HISS gives triclinic C4H5BrN2O in P-1 (at 4 gigapascals) a calculated energy gap of 4.97 eV.

PET-OMat-S (machine-learned potential) gives orthorhombic Hg3S2Te in Imm2 a volume of 30.1 Å³/atom.

MACE-MPA-0 (machine-learned potential) gives Ba4Ge3O10 in I4/mmm a formation enthalpy of -2.30 eV atom⁻¹.

DFT-PBEsol predicts that tetragonal Ba2MnO6Se in P4/mmm (remark: not the ground state) has a volume of 12.5 Å³/atom.